DFT results

compound  system  functional  remark  infrared intensity (per cell, field normal to the surface) [km/mol]
Q³ α-cristobalite SiO2(101) surface (4.9 SiOH nm⁻²)  band of the bend of OH bonded to Ru (one mode per cell) at the reacting site after the step O-Ru(C5H5)* + H2O → O-Ru(OH)* + CpH (earlier: RuCp2 binds at O-H and loses Cp as CpH), cell area 1.6 nm²  r2SCAN+rVV10  not checked against measurements; the product may have lower forms  52